DFT results

* LiBiGe$_2$O$_6$ (C2/c, no. 15): r²SCAN electron effective mass 1.00 m_e
* K$_3$Bi$_2$PuSe$_6$ (potassium bismuth plutonium selenide) (C2/m, no. 12): r²SCAN+rVV10 electron effective mass 21.00 m_e
* Pt$_2$SeS$_3$ (C2/m, no. 12): r²SCAN+rVV10 electron effective mass 0.62 m_e
* Rb$_4$OsO$_4$ (rubidium osmium oxide) (I4/m, no. 87): r²SCAN electron effective mass 27.00 m_e
* SiI$_2$Br (C2/m, no. 12): r²SCAN+rVV10 electron effective mass 0.87 m_e
* KMnCl4 (C2/c): r²SCAN+U+rVV10 electron effective mass 9.70 m_e
* PtS$_2$ (platinum sulfide) (P2$_1$/c, no. 14): r²SCAN+rVV10 electron effective mass 0.68 m_e
* PdS$_2$ (palladium sulfide) (P2$_1$/c, no. 14): r²SCAN+rVV10 electron effective mass 0.62 m_e
* Tl$_2$ZrCl$_5$F (I4mm, no. 107): r²SCAN+rVV10 electron effective mass 1.80 m_e
* CsAuSe$_2$ (cesium gold selenide) (Cmcm, no. 63): r²SCAN+rVV10 electron effective mass 0.66 m_e
* LiBa$_2$AsO (P2$_1$/m, no. 11): r²SCAN+rVV10 electron effective mass 0.53 m_e
* C$_{20}$H$_{18}$N$_4$NiO$_6$ (P$\bar{1}$, no. 2): r²SCAN+rVV10 electron effective mass 13.00 m_e
* CsRbGa$_2$H$_8$ (cesium rubidium gallium hydride) (R$\bar{3}$m, no. 166): r²SCAN electron effective mass 0.61 m_e
* Ag2ZnSnTe4 (I-4): r²SCAN+rVV10 electron effective mass 0.09 m_e
* TaV$_2$O$_6$ (tantalum vanadium oxide) (Amm2, no. 38): r²SCAN+U electron effective mass 5.50 m_e
* Cs3AsO3 (P213): r²SCAN+rVV10 electron effective mass 1.10 m_e
* CuGaSeS (Cc): r²SCAN electron effective mass 0.14 m_e
* La$_4$N$_2$S$_3$ (Pnnm, no. 58): r²SCAN electron effective mass 1.00 m_e
* AgGa$_5$S$_8$ (silver gallium sulfide) (P$\bar{4}$2m, no. 111): r²SCAN electron effective mass 0.27 m_e
* Mg2(AsO4)F (Cc): r²SCAN electron effective mass 0.47 m_e
* CsGeP (P6$_3$mc, no. 186): r²SCAN+rVV10 electron effective mass 0.42 m_e
* LiNbIrAl (F-43m): r²SCAN electron effective mass 0.30 m_e
* Cs$_2$MgPuBr$_6$ (cesium magnesium plutonium bromide) (Fm$\bar{3}$m, no. 225): r²SCAN+rVV10 electron effective mass 0.28 m_e
* TlBiCu$_2$Cl$_6$ (thallium bismuth copper chloride) (R$\bar{3}$, no. 148): r²SCAN+rVV10 electron effective mass 0.71 m_e